| crystal | space group | system | method | remark | static dielectric constant κ | experiment |
|---|---|---|---|---|---|---|
| Mg$_4$Se$_5$Sn | Immm | - | DFT (PBEsol) | doubtful | 34 | - |
| Mg$_2$O$_4$Si | I$\bar{4}$2d | at a pressure of 3 GPa | DFT (PBEsol) | - | 9 | Mg2O4Si (forsterite, Pnma) at ambient pressure: static permittivity 6.2 (298 K) |
| O$_2$Si | C222$_1$ | [100], [010] shear strain component = +2.4% | DFT (PBEsol) | - | 4 | unstrained O2Si (amorphous): static permittivity 3.9 (298 K) |
| AlAsO$_4$ | P2/c | - | DFT (PBEsol) | - | 12 | - |